Computed values

Q: What does LDA give for In substituting for Mg in MgZnGaAl2 (I4mm) (1 in 5)?
A: The average DOS within approximately ±0.4 eV of the Fermi level is 0.237 states/eV per atom.

Q: What does HSE06 give for a neutral Cu self-interstitial in Cu2AuLa2 (P4/mbm) (30-atom supercell, elemental reference states) (remark: doubtful: it includes the strain energy of another functional's geometry)?
A: The energy of formation is 0.60 eV.

Task: estimate the PBEsol result for Co7Pd4Ni3 (P3m1).
Answer: formation energy from the elements 0.08 eV per atom

Task: estimate the vdW-DF-C09 result for a Cr dopant on a Ge site in calcium metagermanate perovskite (Pnma) (substituted fraction x = 1/8).
Answer: total spin moment per cell 2 Bohr magnetons and maximum local spin moment 1.750 Bohr magnetons

Task: estimate the LDA result for SnNi (P6_3/mmc).
Answer: average DOS within approximately ±0.2 eV of the Fermi level 0.525 states/eV per atom and ⟨v_F⟩ 6.961 10⁵ m/s

Task: estimate the PBEsol result for W substituting for Zr (site 2 of 2) in Zr4NbC5 (I4/mmm) (12.5% W).
Answer: average DOS within approximately ±0.4 eV of the Fermi level 0.286 states/eV per atom

Task: estimate the r²SCAN result for a Mn dopant on a Fe site in FeLa2NaO6 (R-3) (substituted fraction x = 1/4).
Answer: total spin moment per cell 11 Bohr magnetons and maximum local spin moment 2.494 Bohr magnetons

Task: estimate the r²SCAN result for BiSnLa6 (P4/mmm).
Answer: a-axis lattice constant 5.055 Å and lattice parameter c 10.12 Å